compound; space group; method; magnetic moment per atom [μB/atom]
BaMgSc2Al2Si2O12; C2; r2SCAN; 0.0